Calculated properties

crystal; symmetry; case; method; remark; γ_surf [J/m2]
HgAg₂GeTe₂S₂; P1; (100) surface; r2SCAN meta-GGA; perhaps lowered by a distortion; 0.3
KInSe2; I-42d; (102) surface; r2SCAN meta-GGA; -; 0.4
ScMn2B2; I4/mmm; (001) surface; r2SCAN meta-GGA; -; 3.1
Ga₂Cu₂SeS₃; C2; (111̄) surface; r2SCAN meta-GGA; -; 0.5
SbTe2; P-3m1; (10-11) surface; r²SCAN+D4; perhaps lowered by a distortion; 0.2
ScZr2Co; Pnma; (011) surface, no spin; r2SCAN meta-GGA; -; 1.6
zirconium triselenide; P2₁/m; (103̄) surface; r²SCAN+rVV10; -; 0.3
In₆Bi₁₇LuO₃₆; P1; (011̄) surface; r2SCAN meta-GGA; -; 0.5
LiCa₇Zr₈B₁₆O₄₈; P1; (011̄2) surface; r2SCAN meta-GGA; -; 0.8
MoMg₃O₆; R3; (101̄4) surface; r2SCAN meta-GGA; may be polar; 1.2
Al₃Ba₃N₅; P1̄; (100) surface; r2SCAN meta-GGA; -; 0.6
W₁₃Ti₃; Amm2; (011) surface; r2SCAN meta-GGA; -; 3.6
Ni₂₇ScSi₂₆; Pm3̄m; (211) surface, spin polarization neglected; r2SCAN meta-GGA; perhaps lowered by a distortion; 0.7
Ti3Zn3O; Fd-3m; (111) surface; DFT (PBEsol); -; 1.9
Al₂AuAgO₄; P6̄m2; (202̄1) surface; r2SCAN meta-GGA; may be polar; 1.2
Zr₂BaO₅; Pnma; (100) surface; r2SCAN meta-GGA; -; 0.8